DFT results

At the r2SCAN+SOC level, monoclinic Mo3Ag2 (space group C2/m, monoclinic) shows a density of states within about 0.2 eV of the Fermi level of 0.588 states/eV per atom.

According to r²SCAN, Pt2Mo-type VNi2(001) surface (space group Immm, orthorhombic) (14.8 Å film) has a density of states within about 0.2 eV of the Fermi level of 1.016 states/eV per atom.

At the GGA-PBE level, monoclinic NiFe(001) surface (space group P2/m, monoclinic) (6.2 Å film) shows a density of states within about 0.2 eV of the Fermi level of 0.923 states/eV per atom, a spin polarisation near the Fermi level of -65.74 % and a largest spin moment on one atom of 2.813 μB.

At the GGA-PBEsol level, cubic ScAg2Al(110) surface (space group Fm-3m, cubic) (6.9 Å film) shows a density of states within about 0.2 eV of the Fermi level of 0.583 states/eV per atom.